Task: estimate the r²SCAN result for monoclinic Ga2AlPAs2 [Pm].
Answer: calculated largest spacing between adjacent energy levels near the Fermi level 1.580 eV and calculated ε(lowest unoccupied) − ε(highest occupied) 1.580 eV

Q: What does HSE give for a sheet of BiSbSeTe2?
A: The calculated largest spacing between adjacent energy levels near the Fermi level is 1.053 eV and the calculated ε(lowest unoccupied) − ε(highest occupied) is 1.053 eV.